First-principles data

compound & method & remark & result \\
\hline
a single W adatom on one layer of pseudomorphic Mo on W(110) & r2SCAN+rVV10 & the added element's arrangement is assumed & nearest-neighbour distance to Mo at the saddle point for the most facile hop 2.35 Å; height above the topmost atom of the clean surface at the saddle point of the lowest-barrier hop 1.83 Å; Bader charge at the saddle point for the most favorable hop -0.19 e; unsigned Hirshfeld spin moment of the adatom in the transition state for the easiest hop 0.00 Bohr magnetons \\
single Cu adatom on the Mo(110) surface alloy with 25 at.% Sn in the outermost layer & r2SCAN+rVV10 & the added element's arrangement is assumed & nearest-neighbour distance to Mo at the saddle point for the most facile hop 2.38 Å; height above the topmost atom of the clean surface at the saddle point of the lowest-barrier hop 1.68 Å; Bader charge at the saddle point for the most favorable hop -0.12 e; unsigned Hirshfeld spin moment of the adatom in the transition state for the easiest hop 0.00 Bohr magnetons \\
a single Ru adatom on two layers of pseudomorphic Mo on Ta(110) & r2SCAN+rVV10 & the added element's arrangement is assumed & nearest-neighbour distance to Mo at the preferred adsorption site 2.39 Å; zad − z_top(clean) at the lowest-energy site 1.66 Å; Bader charge at the preferred adsorption site -0.68 e; magnitude of the adatom's Hirshfeld magnetic moment (spin only) at the lowest-energy site 0.00 Bohr magnetons \\